{"formula": "In3PAsSb", "case": "(100) film, ~9 Å slab cut parallel to the {100} planes of the tetragonal parent structure", "xc": "HSE06@PBE", "computed E_g (direct) [eV]": 1.056}
{"formula": "rutile SnO2", "sg": "P42/mnm", "case": "(100) surface, 11.9 Å film", "xc": "DFT-PBEsol", "computed E_g (direct) [eV]": 1.537, "measured": "bulk SnO2 (P42/mnm): band gap 3.5 eV (approximate)"}